Task: estimate the binary-encounter-Bethe (BEB) theory on G0W0 levels//ωB97X-D3(BJ) result for gaseous Cr(C2H4)(CO)4 (name: tetracarbonyl(ethylene)chromium) (remark: not checked against measurements).
Answer: electron-impact ionization rate coefficient (Maxwellian electrons, kT = 2 eV) 7.6e-16 m³/s, electron-impact ionization rate coefficient (Maxwellian electrons, kT = 3 eV) 4.7e-15 m³/s, electron-impact ionization rate coefficient (Maxwellian electrons, kT = 5 eV) 2.7e-14 m³/s and electron-impact ionization rate coefficient (Maxwellian electrons, kT = 10 eV) 1.4e-13 m³/s

Task: estimate the binary-encounter-Bethe (BEB) theory on G0W0 levels//ωB97X-D3(BJ) result for gaseous In(Me-amd) (name: (N,N'-dimethylacetamidinato)indium) (remark: not checked against measurements).
Answer: electron-impact ionization rate coefficient (Maxwellian electrons, kT = 2 eV) 1.2e-15 m³/s, electron-impact ionization rate coefficient (Maxwellian electrons, kT = 3 eV) 7e-15 m³/s, electron-impact ionization rate coefficient (Maxwellian electrons, kT = 5 eV) 3.5e-14 m³/s and electron-impact ionization rate coefficient (Maxwellian electrons, kT = 10 eV) 1.6e-13 m³/s

Task: estimate the binary-encounter-Bethe (BEB) theory on Hartree-Fock orbitals with an ωB97M-V threshold result for gaseous HfBr (name: hafnium monobromide) (remark: not checked against measurements; its ionization threshold is unsure).
Answer: electron-impact ionization rate coefficient (Maxwellian electrons, kT = 2 eV) 1.6e-15 m³/s and electron-impact ionization rate coefficient (Maxwellian electrons, kT = 3 eV) 7.8e-15 m³/s

Task: estimate the binary-encounter-Bethe (BEB) theory on G0W0 levels//ωB97X-D3(BJ) result for gaseous VI (name: vanadium monoiodide) (remark: not checked against measurements).
Answer: electron-impact ionization rate coefficient (Maxwellian electrons, kT = 2 eV) 1.1e-15 m³/s, electron-impact ionization rate coefficient (Maxwellian electrons, kT = 3 eV) 6.3e-15 m³/s, electron-impact ionization rate coefficient (Maxwellian electrons, kT = 5 eV) 2.9e-14 m³/s and electron-impact ionization rate coefficient (Maxwellian electrons, kT = 10 eV) 1.1e-13 m³/s

Q: What does binary-encounter-Bethe (BEB) theory on G0W0 levels//ωB97X-D3(BJ) give for gaseous BMe2Et (name: ethyldimethylborane) (remark: not checked against measurements)?
A: The electron-impact ionization rate coefficient (Maxwellian electrons, kT = 2 eV) is 2.3e-16 m³/s, the electron-impact ionization rate coefficient (Maxwellian electrons, kT = 3 eV) is 2.3e-15 m³/s, the electron-impact ionization rate coefficient (Maxwellian electrons, kT = 5 eV) is 1.7e-14 m³/s and the electron-impact ionization rate coefficient (Maxwellian electrons, kT = 10 eV) is 9.9e-14 m³/s.

Task: estimate the binary-encounter-Bethe (BEB) theory on G0W0 levels//ωB97X-D3(BJ) result for gaseous AlF2Br (name: bromodifluoroaluminium) (remark: not checked against measurements).
Answer: electron-impact ionization rate coefficient (Maxwellian electrons, kT = 2 eV) 1e-16 m³/s, electron-impact ionization rate coefficient (Maxwellian electrons, kT = 3 eV) 1.1e-15 m³/s, electron-impact ionization rate coefficient (Maxwellian electrons, kT = 5 eV) 8.7e-15 m³/s and electron-impact ionization rate coefficient (Maxwellian electrons, kT = 10 eV) 5.1e-14 m³/s

Q: What does binary-encounter-Bethe (BEB) theory on Hartree-Fock orbitals with an ωB97M-V threshold give for gaseous WCl5(NEt2) (name: pentachloro(diethylamido)tungsten) (remark: not checked against measurements)?
A: The electron-impact ionization rate coefficient (Maxwellian electrons, kT = 2 eV) is 4.7e-16 m³/s, the electron-impact ionization rate coefficient (Maxwellian electrons, kT = 3 eV) is 4.6e-15 m³/s, the electron-impact ionization rate coefficient (Maxwellian electrons, kT = 5 eV) is 3.4e-14 m³/s and the electron-impact ionization rate coefficient (Maxwellian electrons, kT = 10 eV) is 2e-13 m³/s.

Task: estimate the binary-encounter-Bethe (BEB) theory on G0W0 levels//ωB97X-D3(BJ) result for gaseous TaCl3I (name: trichloroiodotantalum) (remark: not checked against measurements).
Answer: electron-impact ionization rate coefficient (Maxwellian electrons, kT = 2 eV) 7.8e-16 m³/s, electron-impact ionization rate coefficient (Maxwellian electrons, kT = 3 eV) 5.6e-15 m³/s, electron-impact ionization rate coefficient (Maxwellian electrons, kT = 5 eV) 3.4e-14 m³/s and electron-impact ionization rate coefficient (Maxwellian electrons, kT = 10 eV) 1.6e-13 m³/s